A free-standing 0.44 nm diameter [110] nanowire of Ta (space group Im-3m) (4 atoms per repeat) was studied in RPBE on rescaled r2SCAN geometries (remark: run without spin, though it may be magnetic), where its DOS at EF equals 1.30 states/(eV atom).
Within r2SCAN, a free-standing 0.84 nm thick (001) film of NiSi (space group Pnma, #62) (12 atomic layers, both faces Si-terminated and cut 0.59 Å above the next Ni layer, with 5.9 N atoms/nm² adsorbed in an ordered layer on the top face) is found to have a N(EF) per atom of the conductor of 0.450 states/(eV atom).
Within PBEsol on rescaled r2SCAN geometries, a free-standing 1.17 nm diameter [100] nanowire of IrAl (space group Pm-3m, #221) (24 atoms per repeat, as Al12Ir12) is found to have a DOS at EF of 0.343 states/(eV atom).
Within LDA on PBEsol geometries, randomly placed interstitial C atoms in Ti (space group P63/mmc) (6.2 per 100 lattice sites) is found to have a DOS at EF of 0.85 states/(eV atom).
Within RPBE on rescaled r2SCAN geometries, a free-standing 0.59 nm thick (101) film of MoSi2 (space group I4/mmm) (6 atomic layers, both faces Si-terminated and cut 0.99 Å above the next Mo layer) is found to have a DOS at EF of 0.500 states/(eV atom).
Within PBEsol + non-self-consistent spin-orbit coupling on rescaled r2SCAN geometries, a free-standing 1.11 nm thick (111) film of Ir (space group Fm-3m, #225) (5 atomic layers, with 7.8 N atoms/nm² adsorbed in an ordered layer on the top face) is found to have a N(EF) per atom of the conductor of 1.08 states/(eV atom).
A free-standing 1.15 nm diameter [110] nanowire of Cu (space group Fm-3m) (23 atoms per repeat) was studied in r2SCAN, where its DOS at EF equals 0.274 states/(eV atom).
Randomly placed C vacancies in WC (space group P-6m2) (2.9 per 100 lattice sites, or 6% of the C sites) was studied in PBEsol, where its DOS at EF equals 0.22 states/(eV atom).
Within r2SCAN on PBEsol geometries, randomly placed Ge atoms on Si sites in CoSi (space group P213, #198) (3.1 per 100 lattice sites, or 6% of the Si sites) is found to have a DOS at EF of 0.16 states/(eV atom).
Randomly placed Al atoms on Mo sites in Mo (space group Im-3m, #229) (6.0 per 100 lattice sites) was studied in LDA on PBEsol geometries, where its DOS at EF equals 0.55 states/(eV atom).
A free-standing 0.96 nm diameter [100] nanowire of TiN (space group Fm-3m) (32 atoms per repeat, as Ti16N16) was studied in r2SCAN (remark: magnetic here, unlike the bulk, perhaps spuriously; its moments gain little, and may vanish with more k-points), where its DOS at EF equals 0.377 states/(eV atom).
A free-standing 1.52 nm diameter [110] nanowire of Au (space group Fm-3m, #225) (30 atoms per repeat) was studied in PBEsol + non-self-consistent spin-orbit coupling on rescaled r2SCAN geometries, where its DOS at EF equals 0.303 states/(eV atom).
Within r2SCAN on PBEsol geometries, randomly placed Pd vacancies in Pd2Si (space group P-62m, #189) (12.2 per 100 lattice sites, or 18% of the Pd sites) (remark: a cell changed shape, which a film might not allow) is found to have a DOS at EF of 0.22 states/(eV atom).
A free-standing 0.5 nm thick (100) film of NbP (space group I41md, #109) (3 atomic layers) was studied in r2SCAN (remark: magnetic here, unlike the bulk, perhaps spuriously; functionals differ widely on its moments), where its DOS at EF equals 0.678 states/(eV atom).
Within LDA on PBEsol geometries, randomly placed Ti vacancies in Al3Ti (space group I4/mmm, #139) (D022 structure, 3.1 per 100 lattice sites, or 12% of the Ti sites) is found to have a DOS at EF of 0.44 states/(eV atom).
Antisite disorder in Al2Ca (space group Fd-3m, #227) (long-range order parameter 0.01, where 1 is ordered and 0 random) was studied in LDA on PBEsol geometries (remark: the lattice partly rebuilt itself on relaxing; a cell changed shape, which a film might not allow), where its DOS at EF equals 0.49 states/(eV atom) and its energy per atom relative to the perfect crystal equals 0.222 eV/atom.
Within PBEsol, a free-standing 0.46 nm diameter [2-1-10] nanowire of Co (space group P63/mmc, #194) (4 atoms per repeat) is found to have a DOS at EF of 1.51 states/(eV atom).
Within LDA on PBEsol geometries, antisite disorder in Al2Lu (space group Fd-3m) (long-range order parameter 0.01, where 1 is ordered and 0 random) (remark: the lattice partly rebuilt itself on relaxing; a cell changed shape, which a film might not allow) is found to have a DOS at EF of 0.58 states/(eV atom) and an energy per atom relative to the perfect crystal of 0.268 eV/atom.
Within r2SCAN on PBEsol geometries, randomly placed W atoms on Si sites in WSi2 (space group I4/mmm, #139) (3.2 per 100 lattice sites, or 5% of the Si sites) is found to have a DOS at EF of 0.20 states/(eV atom).
A free-standing 1.84 nm thick (111) film of CoSi2 (space group Fm-3m, #225) (18 atomic layers, both faces Si-terminated and cut 0.77 Å above the next Co layer, with 8.2 N atoms/nm² adsorbed in an ordered layer on the top face) was studied in r2SCAN (remark: the adsorbed layer is unstable against desorbing as molecules), where its N(EF) per atom of the conductor equals 0.365 states/(eV atom).
Randomly placed interstitial N atoms in Al (space group Fm-3m, #225) (12.0 per 100 lattice sites) was studied in LDA on PBEsol geometries, where its DOS at EF equals 0.35 states/(eV atom).
Randomly placed interstitial O atoms in NbSi2 (space group P6222, #180) (12.2 per 100 lattice sites) was studied in LDA on PBEsol geometries, where its DOS at EF equals 0.34 states/(eV atom).
Within r2SCAN on PBEsol geometries, randomly placed H atoms on N sites in ZrN (space group Fm-3m, #225) (5.8 per 100 lattice sites, or 12% of the N sites) is found to have a DOS at EF of 0.32 states/(eV atom).
Within LDA on PBEsol geometries, randomly placed Pt vacancies in PtSi (space group Pnma, #62) (6.0 per 100 lattice sites, or 12% of the Pt sites) (remark: the perfect host distorts too) is found to have a DOS at EF of 0.24 states/(eV atom).
Within RPBE on rescaled r2SCAN geometries, a free-standing 0.47 nm thick (111) film of Al3Sc (space group Pm-3m) (2 atomic layers) is found to have a DOS at EF of 1.10 states/(eV atom).
Within LDA on PBEsol geometries, randomly placed Si atoms on Ti sites in TiSi2 (space group Cmcm, #63) (12.1 per 100 lattice sites, or 36% of the Ti sites) (remark: the lattice partly rebuilt itself on relaxing; not fully relaxed) is found to have a DOS at EF of 0.35 states/(eV atom).
A free-standing 1.16 nm diameter [10-10] nanowire of Os (space group P63/mmc, #194) (36 atoms per repeat) was studied in r2SCAN (remark: magnetic here, unlike the bulk, perhaps spuriously; functionals differ widely on its moments), where its DOS at EF equals 0.712 states/(eV atom).
Within LDA on PBEsol geometries, randomly placed Mo atoms on Al sites in RuAl (space group Pm-3m) (2.8 per 100 lattice sites, or 6% of the Al sites) is found to have a DOS at EF of 0.75 states/(eV atom).
A free-standing 1.72 nm diameter [110] nanowire of Pt (space group Fm-3m, #225) (43 atoms per repeat) was studied in r2SCAN on rescaled PBEsol geometries, where its DOS at EF equals 1.75 states/(eV atom).
Within PBEsol on rescaled r2SCAN geometries, a free-standing 1.84 nm thick (110) film of CuAl2 (space group I4/mcm, #140) (17 atomic layers, both faces Al-terminated and cut 1.35 Å above the next Al layer, with 4.9 F atoms/nm² adsorbed in an ordered layer on the top face) is found to have a N(EF) per atom of the conductor of 0.347 states/(eV atom).
Within PBEsol + non-self-consistent spin-orbit coupling on rescaled r2SCAN geometries, a free-standing 1.05 nm thick (110) film of RhAl (space group Pm-3m) (5 atomic layers) is found to have a DOS at EF of 0.332 states/(eV atom).
Within r2SCAN on PBEsol geometries, antisite disorder in Al3Ni (space group Pnma) (long-range order parameter 0.75, where 1 is ordered and 0 random) is found to have a DOS at EF of 0.31 states/(eV atom) and an energy per atom relative to the perfect crystal of 0.117 eV/atom.